Formula, Method, Partial atomic charge (Hirshfeld) on Pt in product 1 [e], d(N–H) of the new bond in the second product [Å], BO_Mayer(N–H) of the new bond in product 2, N Hirshfeld charge (product 2) [e]
abstraction reaction Pt(CH₃)₂(CO)₂ + NH₂ → Pt(CH₂)(CH₃)(CO)₂ + NH₃ in the gas phase, ωB97X-D3(BJ), 0.25, 1.01, 1.00, -0.33